| Formula | Symmetry | System | Theory | Remark | Result |
|---|---|---|---|---|---|
| CaAsO$_{2}$Cl | #11 | - | PBEsol+D3(BJ) | - | ΔH$_{f}$ -2.1 eV/atom |
| strontium silver iridium germanide SrAgIrGe$_{2}$ | #119 | - | WC | - | V/N 20 Å^3/atom |
| barium iridium nickel oxide Ba$_{2}$IrNiO$_{6}$ | #225 | - | vdW-DF-C09 | - | density of states within about 0.4 eV of the Fermi energy 0.527 states/eV per atom; spin polarization near the Fermi level 2.95 %; maximum atom-resolved spin moment 1.653 Bohr magnetons |
| sodium hafnium bromide Na$_{2}$HfBr$_{6}$ | #12 | - | r2SCAN | without LO-TO splitting | maximum zone-center phonon frequency (no LO-TO splitting) 200 cm-1 |
| ordered LiIn$_{0.5}$Al$_{0.5}$Se$_{0.5}$S$_{1.5}$ | #1 | - | MACE-MPA-0 (machine-learned potential) | - | transverse elastic wave velocity in the polycrystal 2.568 km/s; Debye temperature from elastic constants 301.5 K |
| Hf-Ni-Ga compound Hf$_{3}$Ni$_{2}$Ga | #123 | - | vdW-DF-cx | doubtful: it includes the strain energy of another functional's geometry | ΔH$_{f}$ -0.4 eV/atom |
| tantalum zirconium titanium nitride TaZr$_{2}$TiN$_{2}$ | #38 | - | LAK | - | density of states within about 0.2 eV of the Fermi energy 0.410 states/eV per atom |
| SrO$_{2}$ (strontium peroxide) | #63 | ε = -3% along [100], all other strain components zero | PBEsol | - | minimum optical phonon frequency ω$_{min}$ at the Γ point (imaginary modes negative) 95.08 cm-1; orientationally averaged electronic relative permittivity ε$_{r}$,∞ 2.906; orientationally averaged refractive index in the long-wavelength limit 1.705 |
| Al3As2Sb | Cmc21 | - | PET-OMAD-S (machine-learned potential) | - | incompressibility 61 GPa |
| Ca4RuN4 | P-1 | - | PBEsol | - | ΔH$_{f}$ -0.7 eV/atom |
| Ba-Ag-Ga-Sn compound BaAgGaSn$_{2}$ | #107 | - | PBEsol | - | resistivity–mean free path product in the basal plane 13.86 10⁻¹⁶ Ω m²; ρ$_{0λ}$ along c 29.41 10⁻¹⁶ Ω m²; Poisson's ratio (Voigt–Reuss–Hill average) 0.316; isotropic aggregate V$_{P}$ 3.476 km/s; transverse elastic wave velocity in the polycrystal 1.802 km/s; Debye temperature from elastic constants 203.4 K |
| iron rhodium cobalt silicide FeRhCoSi | #216 | uniaxially strained by +1% along [001] | r2SCAN+rVV10 | - | net magnetization 1.4 Bohr magnetons per atom |
| CrMo3Ru2 | R-3m | - | HSE06 | without LO-TO splitting | maximum zone-center phonon frequency (no LO-TO splitting) 397 cm-1 |
| Ta$_{3}$MoAsP$_{3}$ | #38 | - | r2SCAN+D3(BJ)-ATM | - | density of states within about 0.2 eV of the Fermi energy 0.363 states/eV per atom |
| RhPdZnAl | P4mm | +3% uniaxial strain along [110] | SOGGA | - | calculated electronic band gap 0.0 eV |
| fluorite-type platinum dialuminide | - | uniaxially strained by -2.4% along [001] | LDA | - | density of states within about 0.2 eV of the Fermi energy 0.389 states/eV per atom; Fermi-surface average of v$_{F}$ 9.915 10⁵ m/s; strain energy 3.130 meV/atom; uniaxial stress (+ tensile, − compressive) -2.509 GPa |